Simulation summary

HfSnTiSe6 (space group Cm) was studied in rVV10 (remark: doubtful: the cell and its end members may not have kept one structure), where its energy of mixing from Hf2TiSe6 and Sn2TiSe6 in the C2/m structure equals 8.664 meV/atom.